Simulation summary

A surface Co atom (bonded to 9 Co, and to Ga of the adsorbate; level with the adsorbate-free surface's top heavy atom; one of 3 alike) beside the adsorbed product of the step GaMe3 → GaMe2* + Me* on pristine cobalt (0001) substrate (coverage 1.19 per nm²) was studied in r2SCAN+rVV10 (remark: the product may have lower forms), where its minimum bond distance r_min(Co–Co) equals 2.41 Å, its Co-Co bond length (max) equals 2.50 Å and its d(Co–Ga_ads) equals 2.48 Å.